First-principles data

| compound | space group | case | theory | remark | result |
|---|---|---|---|---|---|
| AlMe2Cl adsorbed on amorphous HfO2 with 6.7 F per nm² | - | coverage 0.84 per nm², intact | r²SCAN+rVV10 | one small patch, and a learned potential made the glass; the surface is metastable, as it has a lower form | surface distortion energy 0.62 eV; adsorbate deformation energy 0.69 eV; interaction energy (E$_{int}$) of the distorted fragments, adsorbate and surface -3.34 eV; nonlocal dispersion contribution to the adsorption energy -0.48 eV |
| cubic ruthenium silicide RuSi | Pm$\bar{3}$m, no. 221 | bound S–vacancy pair, with the vacancy on the Ru site,, S with 6 Si and 2 Ru neighbors, including Ru vacancy formation, chemical potentials from gaseous S$_2$ for S and the pure element for Ru | PBEsol on rescaled r²SCAN geometries | not checked against measurements | E$_{sol}$ (no ZPE) 3.72 eV; solution energy with zero-point vibrational energy (ZPVE) evaluated at the r2SCAN level 3.75 eV |